Computed values

We ran r2SCAN on Co1 Ga4 Sc1 in Cmcm and found that its nearest neighbours (Co–Ga) is 2.31 Å, its nearest neighbours (Ga–Ga) is 2.58 Å and its nearest neighbours (Sc–Ga) is 2.86 Å. When Pu1 Rb4 Se8 Y3 in R-3m is calculated with r²SCAN+rVV10, the field gradient Vzz (Y) is 1.52 ×10²¹ V/m² and the field gradient's asymmetry (Y) is 0.12.